First-principles data

compound; case; method; remark; stable charge state q for any EF in the a-In₃GaZn₂O₈ gap [e]
O-vacancy defect near the interface of an amorphous Al₂O₃ film on amorphous In₃GaZn₂O₈; interface 2, depth 2.1 Å into a-Al₂O₃, 2 aluminum neighbors; HISS; "one site in one model; shallow levels aren't counted; a lower structure may be missing"; 2
W_In + H near the interface of amorphous HfO₂ on amorphous In₃GaZn₂O₈; 1.3 Å from interface 1 on the amorphous In₃GaZn₂O₈ side; r2SCAN; "one site in one model; shallow levels aren't counted; includes a wider rearrangement of the stack; its depth differs with its charge"; 4